Computed values

Calculations on a Ga atom (bonded to 4 O; 3.80 Å from the defect) at interstitial H (charge -1; as H on metal; nearest metals Zn at 1.7 Å, Zn at 1.7 Å, Ga at 3.3 Å, Zn at 3.5 Å and In at 3.7 Å) in low-density amorphous InGaZnO4 (5.53 g/cm³) with DFT (r2SCAN) (remark: not checked against measurements; a learned potential made the glass; usually not the lowest form at this charge; without the cell's charged background, about 0.2 eV higher per unit of positive charge; with the core hole its sign may differ) yield an initial-state contribution to the Ga 1s binding energy shift from the average over Ga atoms in the defect-free film of -0.68 eV and a Ga 1s binding energy shift in the initial-state approximation, relative to the same atom without the defect of 0.00 eV.